First-principles data

compound & space group & system & functional & remark & result \\
\hline
hydroxylated α-Al2O3(0001), with 15.3 bridging OH per nm² & - & N atom (in C6H18N3Zr; bonded to 2 C and Zr; one of 3 alike) of the adsorbed product of the step O-H* + Zr(NMe2)4 → O-Zr(NMe2)3* + HNMe2, coverage 0.73 per nm² & PBEsol ΔSCF on r2SCAN+rVV10 geometries & its lab check passed, but had no case like this; the product may have lower forms & core-level N 1s binding energy (from the vacuum level of the adsorbate-free surface, calibrated to one measured line) 401.56 eV \\
MoO2Cl2 adsorbed on Si-terminated tetragonal MoSi2(112) precovered with 12.1 O per nm² & - & 1.24 nm² cell & rev-vdW-DF2 & the surface itself rearranges; an adsorbed state may be short-lived; it may split as it lands; the layer has a lower arrangement that the search missed; may include a further rebuilding of the surface & shortest bond from adsorbate Mo to surface Si 3.12 Å; shortest bond from adsorbate O to surface Si 1.74 Å; longest Mo-Cl bond length within the adsorbate 2.25 Å; longest Mo-O bond length within the adsorbate 1.83 Å \\
indium zinc oxide (amorphous, 1 In per 5 Zn) & - & Zn atom (neighbours O at 1.89, 1.92 and 2.07 Å; H at 1.71 Å; nearest metal Zn at 2.69 Å; 1.71 Å from the defect) at interstitial H (charge 0; as H on metal; nearest metals Zn at 1.7 Å, Zn at 1.8 Å, Zn at 2.1 Å, Zn at 3.0 Å and Zn at 3.1 Å) & LAK on r2SCAN geometries & a learned potential made the glass; the structure isn't a minimum in HSE06; the isotropic part lacks core polarization; this form is never the stable one in HSE06 & isotropic ⁶⁷Zn hyperfine coupling 2.6 MHz; principal ⁶⁷Zn hyperfine value (smallest in size) -0.9 MHz; principal ⁶⁷Zn hyperfine value (middle in size) -7.4 MHz; principal ⁶⁷Zn hyperfine value (largest in size) 16.0 MHz \\
interstitial H near the interface of pseudomorphic Si0.5Ge0.5 on Si(001) & - & 1.4 Å into the Si0.5Ge0.5 from interface 1, bonded to 1 Ge + 1 Si at charge +1, bonded to 1 Si at charge -1, Fermi level at the VBM of Si0.5Ge0.5, against H2 molecules & HSE06 hybrid DFT & one site in one model; its depth differs with its charge; not checked against measurements & formation energy (charge +1) 1.36 eV \\
otherwise H-terminated 4H-SiC(11-20) & - & cell's unreacted C-H bonds (7, held in place) around the step SiH4(g) → SiH3* + H* (at two bonded surface atoms (bare Si and bare C)), 1.1 nm² surface cell & PBEsol Born charges & not checked against measurements; rough, from few k-points & summed infrared intensity of their stretches (before the step, field normal to the surface) 1 km/mol \\
slab model of the orthorhombic Pca21 Hf0.5Zr0.5O2 (010) surface (free-standing, 6 cation layers) & - & polar axis along c, alternating Hf and Zr planes, 1 HCl adsorbed per 27 Å² surface cell on each side & PBEsol on r2SCAN+rVV10 geometries & not checked against measurements; sensitive to the arrangement of H & magnitude of the difference between its faces' vacuum levels 0.00 eV \\
Sr–Hf pair (neutral atoms, isolated) & - & most stable electronic state found, plus sign indicates excess positive charge on the Hf side & scalar-relativistic r2SCAN & - & dipole moment (0.35 Å apart) -1.88 D; dipole moment (0.4 Å apart) -0.08 D; dipole moment (0.45 Å apart) 2.97 D; dipole moment (0.5 Å apart) -1.51 D; dipole moment (0.6 Å apart) -2.70 D; dipole moment (0.7 Å apart) -2.51 D \\
pristine W(110) & - & HfCl4 adsorbed on a full inhibitor layer of 1,2,4-triazole (bound by triazole → C2H3N3*; 2.7 per nm²), surface cell area 1.48 nm² & transition-state theory on optB88-vdW//r2SCAN+rVV10 & not checked against measurements; with estimated vibrations & Arrhenius activation energy of molecular desorption (250 °C) 1.65 eV; log10 of the rate constant of molecular desorption in s⁻¹ (150 °C) -1.4; log10 of the rate constant of molecular desorption in s⁻¹ (250 °C) 2.4; log10 of the rate constant of molecular desorption in s⁻¹ (350 °C) 4.9 \\
Pd5Ga3 & Pbam & r2SCAN structure, axes c < a < b & r2SCAN meta-GGA & - & ballistic conductance per area (across the (001) plane) 0.468 ×10¹⁵ S/m²; ballistic conductance per area (across the (100) plane) 0.408 ×10¹⁵ S/m²; ballistic conductance per area (across the (010) plane) 0.391 ×10¹⁵ S/m²; ballistic conductance per area (across the (110) plane) 0.398 ×10¹⁵ S/m²; ballistic conductance per area (across the (101) plane) 0.452 ×10¹⁵ S/m²; ballistic conductance per area (across the (011) plane) 0.467 ×10¹⁵ S/m² \\
Ba-doped monoclinic HfO2 (P21/c) with Ba on 9.38% of cation sites and charge-compensating vacancies on 4.69% of O sites & - & fully relaxed, single Hf29Ba3O61 SQS & r2SCAN+rVV10 & not checked against measurements & calculated band gap (counting any defect levels) 3.82 eV \\
[WO2(C3H2O4)(OH)(H2O)]- in aqueous media & - & distorted octahedral, singlet, ligand bound by 2 carboxyl O; ligand, in any protonation state: malonate & B3LYP-D4/C-PCM with no outer waters & - & shortest bond length from W to the ligand's carboxyl O 2.035 Å; longest bond length from W to the ligand's carboxyl O 2.142 Å; shortest bond length from W to oxo 1.734 Å; longest bond length from W to oxo 1.742 Å; bond length from W to hydroxide 1.925 Å; bond length from W to water 2.388 Å \\
substitutional Ge at the Ni site 1.7 Å below the Ni/Si-terminated NiSi(111) surface & - & indexed with b < a < c & rev-vdW-DF2 & this method missed its lab check on pure metals; metastable, as the impurity lies over 1 eV lower away from the site & substitution energy (Ge taken from solid Ge, Ni returned to ferromagnetic solid Ni) 2.29 eV; segregation energy (from the like site 4.0 Å deep, negative if this site is favored) -0.66 eV \\